DFT results

Calculations on Ca<sub>2</sub>NiRh<sub>3</sub>Sb<sub>4</sub> [P-4m2] with r2SCAN meta-GGA yield a formation energy of -0.66 eV per atom.
Calculations on Ba<sub>2</sub>GaUO<sub>6</sub> [Fm-3m] with r²SCAN+U yield a computed band gap of 2.66 eV.
Calculations on Ba2Pd6AuBi [R-3] with r2SCAN meta-GGA yield an absorption of a small sphere in water (400 to 700 nm) of 22 μm²/μm³ and an absorption of a small sphere in water (700 to 1350 nm) of 6.8 μm²/μm³.
Calculations on BaSn<sub>2</sub>O<sub>3</sub> [Imma] with r2SCAN meta-GGA yield an elastic constant (C11) of 76.2 GPa, an elastic constant (C12) of 35.6 GPa, an elastic constant (C13) of 33.4 GPa, an elastic constant (C22) of 80.6 GPa, an elastic constant (C23) of 23.8 GPa and an elastic constant (C33) of 32.1 GPa.
Calculations on Nb2Rh6B [Fm-3m] with r2SCAN meta-GGA yield a mean Bader basin volume (Nb) of 12.7 Å³, a mean Bader basin volume (Rh) of 15.5 Å³ and a mean Bader basin volume (B) of 5.3 Å³.
Calculations on Ca<sub>2</sub>Rh<sub>2</sub>Ge [C2/c] with r2SCAN meta-GGA yield a reflectance (450 nm) of 51 %, a reflectance (550 nm) of 52 %, a reflectance (633 nm) of 51 % and a reflectance (650 nm) of 51 %.
With r2SCAN meta-GGA, we obtain for LaCuBN [P4/nmm] a wavelength (dip in reflectance) of 500 nm and a reflectance (dip in reflectance) of 20 %.
With r2SCAN meta-GGA, we obtain for LaMgGa [Pnma] an electrons per atom (filled shells, Ga 4p) of 2.5 and a band centre from the Fermi level (filled shells, Ga 4p) of -1.42 eV.
With r²SCAN+U+rVV10, we obtain for CrN<sub>6</sub>H<sub>18</sub>I<sub>7</sub> [C2/m] a computed band gap of 1.73 eV.
Calculations on Y<sub>2</sub>Ni<sub>2</sub>Cu [C2/c] with r2SCAN meta-GGA yield a unscreened plasma energy of free electrons of 2.91 eV, a least unscreened plasma energy over polarisations of 2.44 eV, a lowest plasmon of 13.00 eV, a plasmonic quality −ε1/ε2 at 633 nm of 0.13, a sunlight absorbed by an opaque piece of 39 % and a daylight through a 10 nm film of 23 %.
Calculations on Ta<sub>2</sub>MoIr [Fm-3m] with r2SCAN meta-GGA yield an interband ε2 (0.5 eV) of 41, an interband ε2 (0.75 eV) of 24, an interband ε2 (1 eV) of 16, an interband ε2 (1.25 eV) of 15, an interband ε2 (1.5 eV) of 19 and an interband ε2 (2 eV) of 31.
With r²SCAN+U, we obtain for Na<sub>4</sub>Y<sub>3</sub>VO<sub>8</sub> [C2/m] a mean electron effective mass of 5.40 electron masses.